1. MgLaScIn in F-43m, neutral Sc-on-La antisite, 32-atom cell, from the pure elements: MACE-MPA-0 (machine-learned potential) formation enthalpy 0.30 eV